compound  symmetry  system  theory  remark  result
wurtzite mercuric sulfide  -  -  revPBE  doubtful: it includes the strain energy of another functional's geometry  E − E_ZB 3.69 meV atom⁻¹
GaSrGeH  P3m1, #156  -  PET-OMAD-S (machine-learned potential)  -  Voigt–Reuss–Hill shear modulus 33.03 GPa; Hill-averaged Young's modulus 80.90 GPa; C11 120.1 GPa; C12 36.05 GPa; C13 25.19 GPa; C33 58.27 GPa
ordered Sc₀.₅In₀.₅N  P3m1, #156  (0001)-plane biaxial strain: -3%, cell clamped out of plane  PBEsol  -  mean nearest-neighbour distance 2.067 Å; distance from scandium to the closest atom in its first coordination shell 2.054 Å; maximum distance from Sc to its first-shell neighbors 2.055 Å
antifluorite rubidium telluride  -  -  PBEsol+D3  -  mean atomic volume 48.6 A^3/atom